Within DFT-PBEsol, Sc2InC (P63/mmc) is found to have a magnetic moment of 0.00 μB per atom. YRh3P (yttrium rhodium phosphide) (I4mm, no. 107) was studied in DFT-r2SCAN, where its magnetic moment equals 0.00 μB per atom.